Calculated properties

Calculations on Ca2Au3In5 (Cmc21) with r2SCAN+rVV10 yield a net magnetic moment μ of 0.0 μB per atom.
With r2SCAN, we obtain for Sm2PdAs2 (P63/mmc) (remark: 4f moments left out) a net magnetic moment μ of 0.0 μB per atom.
Calculations on VCoP (Pnma) with r2SCAN yield a net magnetic moment μ of 0.0 μB per atom.
With r2SCAN, we obtain for Zr3NiO (Cmcm) a net magnetic moment μ of 0.0 μB per atom.